| crystal | space group | case | functional | remark | result |
|---|---|---|---|---|---|
| Ca4GeS5 | - | (100) film, about 9 Å thick (on the ordered crystal's own axes), with Cd for the outermost Ca | hybrid DFT (HSE06) | - | CBM depth below vacuum 3.38 eV |
| Sc<sub>2</sub>SbBi(100) slab | #57 | 8.3 Å thick layer | HISS | doubtful | computed minimum direct band gap 0.397 eV |
| InGa<sub>3</sub>Al<sub>2</sub>N<sub>6</sub>(100) slab | #5 | 4.8 Å thick layer | DFT (r2SCAN) | - | CBM depth below vacuum 4.15 eV |
| GdLuTi<sub>4</sub>Ir<sub>4</sub> | #65 | - | DFT (PBEsol) | - | formation energy per atom -0.76 eV atom⁻¹ |
| Th<sub>2</sub>S<sub>2</sub>SeH<sub>2</sub> | #166 | nanosheet, 1-layer slab | r2SCAN+D3(BJ) | - | CBM depth below vacuum 4.39 eV |
| WMo3S2Se6 | Pm | - | HISS+SOC | - | computed largest gap near E<sub>F</sub> 1.370 eV; computed HOMO-LUMO energy gap ΔE<sub>HL</sub> 1.370 eV |
| MnNiCu<sub>2</sub> | #123 | - | DFT (PBEsol) | - | lattice constant a 3.563 angstrom; lattice parameter c 3.641 angstrom |
| ZrSe<sub>2</sub>Cl<sub>2</sub> | - | nanosheet | DFT (LDA) | - | CBM depth below vacuum 4.71 eV |
| Rb<sub>2</sub>Ti<sub>6</sub>O<sub>13</sub> | #12 | neutral vacancy on the Ti sublattice (VTi) (site 2 of 3), 42-atom cell, μ<sub>i</sub> = μ<sub>i</sub>(pure element) | SOGGA | doubtful: it includes the strain energy of another functional's geometry | E<sub>f</sub> 14.88 eV |
| Ti6Ta2Mo | P-3 | - | EAM (force field) | doubtful; without LO-TO splitting | ω<sub>max</sub>(Γ) 283 cm^-1 |
| SrMgZnGa<sub>2</sub> | #119 | Cd on the Ga site (CdGa), 1 out of 10 | DFT (PBEsol) | - | ΔE<sub>sub</sub> 0.54 eV |
| CsLiTlBi(11-20) slab | #160 | 9.8 Å thick layer | optB88-vdW | - | E<sub>vac</sub> − E<sub>VBM</sub> 3.24 eV |
| Na<sub>2</sub>MoCl<sub>4</sub>F<sub>2</sub> | #12 | - | DFT (r2SCAN) | doubtful: the gap is so narrow that the bands may be crossed or inverted | computed band gap E<sub>g</sub> 0.08 eV |
| MgRhCu2 | P4/mmm | neutral H interstitial, 32-atom cell | DFT (LDA) | - | electronic density of states near the Fermi level (within about 0.4 eV) 0.465 states/eV per atom |
| beta-GaSe | - | Ni on the Ga site (NiGa), 1 out of 16 | HSE06+D3(BJ) | doubtful: it includes the strain energy of another functional's geometry | ΔE<sub>sub</sub> 1.98 eV |
| CuInSn | P4/nmm | - | DFT (r2SCAN) | - | formation energy per atom 0.00 eV atom⁻¹ |